1. NH3(ads) on freestanding ML-MoS2, non-dissociative adsorption, θ = 0.72 nm⁻²: HSE06-D3//r²SCAN+rVV10 (remark: not checked against measurements) electronic adsorption energy ΔE_ads, exothermic negative -0.19 eV
2. W((CH3)3CN)(N(CH3)2)2 adsorbed on W(110): rev-vdW-DF2 (remark: this method missed its lab check) reaction energy to form it from solid tungsten and gaseous CH4, NH3 and H2 3.28 eV
3. a 3-layer stack of MoSe2 in AbA CaC AcA stacking, sites lettered from the bottom, anions in capitals: rev-vdW-DF2 (remark: not checked against measurements) in-plane lattice constant held at the single-layer value 3.294 Å, interlayer binding energy E_b per interface 22.77 meV/Å², out-of-plane potential difference (top minus bottom, in vacuum) 54.3 mV, OOP 2D polarization (positive when pointing up) 0.481 pC/m
4. GaN(11-20) (clean surface), reaction GeH4(g) → GeH3* + H* (dissociative adsorption; GeH3 goes to the Ga atom and H to the N atom) at two bonded surface atoms (bare Ga and bare N), A_cell = 1.14 nm²: r²SCAN+rVV10 ΔZPE (adsorbed reactants → transition state) -0.08 eV, zero-point vibrational energy (ZPVE) correction to the transition state energy with respect to the isolated reactants -0.05 eV, change in zero-point energy upon adsorption, before any reaction 0.03 eV, zero-point correction to the reaction energy (from the separated reactants to the product) 0.12 eV
5. bare Pt(111), one impact of a neutral 6.8 eV Xe atom, incident at 45° from the normal, on a line that passes 1.63 Å from Pt at the top and 1.95 Å from Pt at the top, slab at 0 K, depths below the host's highest atom, negative above it: r²SCAN molecular dynamics (remark: one trajectory, not a mean) nearest-neighbor distance d_NN of the projectile at 1.3 fs 4.44 Å, nearest-neighbor distance d_NN of the projectile at 24 fs 3.91 Å, nearest-neighbor distance d_NN of the projectile at 44.4 fs 3.49 Å, nearest-neighbor distance d_NN of the projectile at 64.8 fs 3.15 Å, nearest-neighbor distance d_NN of the projectile at 85.5 fs 2.92 Å, nearest-neighbor distance d_NN of the projectile at 107.2 fs 2.56 Å
6. orthorhombic Sb2Se3, C_Sb defect, Wyckoff 4c, CN = 5 (Se), d_avg = 2.84 Å: DD-RSH-CAM r_min(C–Se), charge state q = +1 1.84 Å, magnitude of the C displacement from its lattice site for defect charge +1 1.35 Å, r_min(C–Se), charge state q = 0 1.88 Å, magnitude of the C displacement from its lattice site for defect charge 0 1.20 Å, r_min(C–Se), charge state q = -1 1.90 Å, magnitude of the C displacement from its lattice site for defect charge -1 0.89 Å
7. clean Si(001)-(2×1) surface, reaction C (second layer) + Si (top layer) → C (top layer) + Si (second layer) (direct exchange between the top two layers; the two bonded atoms swap places directly, with no adatom or vacancy to help), in-plane supercell area 2.36 nm²: HSE06-D3(BJ)//r²SCAN+rVV10 (remark: not checked against measurements; a bare dimer is flat rather than buckled in some state; a structure isn't fully relaxed; its electronic state is in doubt) E_a from an intermediate 1.91 eV, reverse activation energy from an intermediate 2.39 eV, overall kinetic barrier (largest cumulative energy climb between any state and a later one) 2.01 eV
8. Ti2N (P42/mnm), Ru migration by the vacancy mechanism, on Ti's site, paired with a vacancy of Ti: PBEsol on r²SCAN geometries (remark: not checked against measurements) binding energy of the solute–vacancy pair (positive values mean binding) 0.46 eV
9. H-terminated Si(001)-(2×1) except at the reaction site, reaction SiH2CH3* + H* → SiH2* + CH4(g) (elimination from an adsorbed fragment; the group's CH3 leaves with the other site's H) at the two atoms of one dimer (Ge-SiH2CH3 and Ge-H), in-plane supercell area 2.36 nm²: transition-state theory on RPBE//r²SCAN+rVV10 (remark: not checked against measurements) log10 k (k in s⁻¹) at 400 °C -5.3, log10 k (k in s⁻¹) at 600 °C -1.2, log10 k (k in s⁻¹) at 800 °C 1.5, log10 k (k in s⁻¹) at 1000 °C 3.3
10. a free-standing (100) film of 6 cation layers cut from polar orthorhombic (Pca21) Hf0.5Zr0.5O2, polar axis c, Hf and Zr in alternate planes, at +3% biaxial strain, bare: one-shot HSE06 on r²SCAN+rVV10 orbitals and geometries (remark: not checked against measurements) E_rel of the parent bulk at equal strain (ref. unstrained bulk m-phase, P21/c) 153.6 meV per cation
11. amorphous In-Ga-Zn oxide (In:Ga:Zn = 2:2:1), Zn atom (neighbours O at 1.99, 2.01, 2.07, 2.13 and 2.14 Å; nearest metal Ga at 2.88 Å), defect-free, quenched sample 5: LAK ΔSCF on r²SCAN geometries (remark: not checked against measurements; a learned potential made the glass) Zn 2p core-level shift (CLS) from the mean Zn binding energy in the pristine film 0.27 eV
12. β-Si3N4 (P63/m, #176), As_Si defect, total magnetic moment 0 μB for q = +1 and 1 μB for q = 0: HISS (remark: one charge is never the lowest (negative U); this method missed its lab check) ε(+1/0) − E_v 4.34 eV, E_c − ε(+1/0) 2.29 eV
13. cluster of 4 W atoms on α-cristobalite SiO2(101) with 4.9 surface F per nm², most stable structure located, not reacted with the substrate: HSE06+D3(BJ)//r²SCAN+rVV10 (remark: the same calculation in r2SCAN+rVV10 missed its lab check; a much lower form may have been missed; rests on an intact structure that is metastable against reacting with the surface) −E_form per atom of the adsorbed cluster, relative to isolated adatoms (positive = stable) 3.17 eV, per-atom atomisation energy of the adsorbed cluster into gas-phase atoms, leaving the clean slab 3.52 eV, dissociation energy into adsorbed 2-atom and 2-atom clusters 5.33 eV
14. Ti substituting for Al at the Σ3 (111)[1-10] symmetric tilt grain boundary in CsCl-type NiAl, substituting on the most compressed Al site, one solute atom per 0.57 nm²: r²SCAN (remark: not checked against measurements) E_seg vs. substitutional solute in bulk NiAl (E_seg < 0: segregation favored) 0.10 eV
15. unsupported (211) nanosheet comprising 5 cationic layers of antipolar Pbca-HfO2, Miller indices referred to a 10.0 × 5.2 × 5.0 Å cell, under -1.5% biaxial strain, clean surfaces: one-shot HSE06 on r²SCAN+rVV10 orbitals and geometries (remark: not checked against measurements) surface energy per unit area (mean of both faces, relative to the equally strained crystal) 1.15 J/m², energy difference ΔE relative to the undeformed monoclinic (P21/c) bulk crystal 392.4 meV per cation, E_rel of the parent bulk at equal strain (ref. unstrained bulk m-phase, P21/c) 81.1 meV per cation
16. isolated neutral Fe–Cu atom pair, collision: head-on, energy: CM frame, electronic state: lowest found: scalar-relativistic ωB97M-V (remark: not checked against measurements) r_min(E = 1000 eV) 0.525 Å, r_min(E = 3000 eV) 0.3737 Å
17. deposition of solid Mo from gaseous Mo(CH2CHCHCH2)3 and CH3CH2OH by Mo(CH2CHCHCH2)3 + 3 CH3CH2OH → Mo + 3 CH3CHO + 6 C2H4, with all other species gaseous: RPBE//rev-vdW-DF2 (remark: this method missed its lab check, putting depositions too far uphill) ZPE-uncorrected reaction energy (electronic energies only) 0.99 eV, ΔG at 200 °C with each gas at 1 bar -3.75 eV, ΔG at 300 °C with each gas at 1 bar -4.63 eV, ΔG at 400 °C with each gas at 1 bar -5.49 eV
18. gas-phase reaction BH2(OEt) → BH2(OH) + C2H4: r²SCAN-D4//PBE0-D3(BJ) (remark: not checked against measurements) ΔrH(298 K) 70.5 kJ/mol
19. OH-terminated amorphous Al2O3 (7.2 OH nm⁻²), reaction [C2H3O2]* + Ru(tmm)(CO)3 → [C2H3O2]Ru(tmm)(CO)2* + CO (Ru(tmm)(CO)3 = tricarbonyl(trimethylenemethane)ruthenium) at a full inhibitor layer of acetic acid (bound by AcOH + OH* → C2H3O2* + H2O; 5.4 per nm²), less one molecule per cell,, in-plane cell area 1.11 nm²: rev-vdW-DF2//r²SCAN+rVV10 (remark: not checked against measurements; an unconfirmed saddle; one patch of a glass that a learned potential made; the reference layer relaxed to a lower form; the slab has a lower form) E_TS relative to the separated reactants 1.41 eV, E_TS − E_IS, with the adsorbed state as initial state (IS) 1.90 eV
20. an isolated pair of neutral Ti and Ta atoms, lowest electronic state found, relative to the separate atoms: scalar-relativistic LDA (remark: not checked against measurements) pair potential V(r) at r = 0.7 Å 623.3 eV, pair potential V(r) at r = 0.8 Å 357.1 eV, pair potential V(r) at r = 0.9 Å 207.7 eV
21. originally bare a-InGaZnO4 slab with 12.0 S atoms/nm² substituted on O sites, 1.16 nm² slab cell: r²SCAN+rVV10 (remark: a rebuilt layer, which a real surface needn't reach; one patch of a glass that a learned potential made; the slab may be too thin) average Bader charge before modification on lifted surface Zn bonded to 3 added S 1.28 e, mean Bader charge after the modification, lifted surface Zn bonded to 3 S of the added atoms 0.92 e
22. isolated neutral Mo–Ag atom pair, lowest-energy electronic solution found, vs. two non-interacting atoms: scalar-relativistic MP2 (remark: not checked against measurements) pair potential V(r) at r = 1 Å 205.4 eV, pair potential V(r) at r = 1.1 Å 129.6 eV, pair potential V(r) at r = 1.2 Å 83.06 eV, pair potential V(r) at r = 1.3 Å 53.89 eV, pair potential V(r) at r = 1.4 Å 35.34 eV, pair potential V(r) at r = 1.5 Å 23.32 eV
23. the gas-phase reaction Ru(dmpd)2 → Ru(CH3C(CH2)CHC(CH2)CH2) + Hdmpd, Hdmpd: 2,4-dimethyl-1,3-pentadiene, dmpd: 2,4-dimethylpentadienyl: ωB97M-V//PBE0-D3(BJ) (remark: this method missed its lab check on main-group barriers; the saddle lies below the separated products) activation enthalpy at 298 K (one step) 270.1 kJ/mol
24. glassy In2O3, In atom (bonded to 5 O; 3.91 Å from the defect) at an O vacancy holding one H (charge +1; as H on metal; the missing O was bonded to 3 In; nearest metals In at 2.1 Å, In at 2.3 Å, In at 3.1 Å, In at 3.7 Å and In at 3.9 Å): HSE06 on r²SCAN geometries (remark: such values missed their lab check, which had only other elements; a learned potential made the glass; includes a lasting rearrangement of the glass) ¹¹⁵In nuclear quadrupole coupling constant (C_Q) -237 MHz